DFT results

GLLB-SC gives SnGeSb₄Te₈ [P1] (remark: doubtful) an electron effective mass of 0.23 m_e.